DFT results

Crystal  Space group  System  Theory  Remark  Result
NaNCO  R3m  +1.2% biaxial strain in the (0001) plane  HSE06  -  calculated band gap 5.85 eV
Au3Hg2In3Se8  P-4  -  LDA  doubtful: it includes the strain energy of another functional's geometry  formation energy -0.22 eV per atom
K2CP2  I4/mmm  -  v2-sregTM  doubtful  mean electron effective mass 1.00 electron masses
TaNbAgCo3  R3m  -  PBEsol  -  formation energy 0.12 eV per atom
PdNi12Ag3  P4/mmm  -  PBEsol  -  elastic constant C13 164.7 GPa; elastic constant C33 263.3 GPa; elastic constant C44 116.5 GPa; largest spin moment on one atom 0.649 μB; Poisson's ratio (Hill average) 0.315; longitudinal speed of sound in a polycrystal 5.573 km/s
GaAlBSb3  Cm  -  evGW@r2SCAN  -  calculated smallest direct gap 1.166 eV
LaBiO4  C2/c  -0.5% uniaxial strain along [010]  HSE06  -  calculated smallest direct gap 2.666 eV; energy relative to the unstrained cell 0.211 meV/atom; uniaxial stress, positive in tension -0.681 GPa
RuPt6Ni  P4/mmm  -  r²SCAN  -  net magnetic moment 0.63 μB per atom
CrMo3C2N2  P-6m2  -  PBEsol  -  volume 9.5 Å³ per atom
HfSn2S6  C2/m  -  rev-vdW-DF2  -  formation energy -0.88 eV per atom
SrPd2ZnAl  I-4m2  -  HSE06  -  calculated band gap 0.00 eV
K4Au2PBi  Amm2  +2% uniaxial strain along [100], other dimensions held  PBEsol  -  mean electron effective mass 0.36 electron masses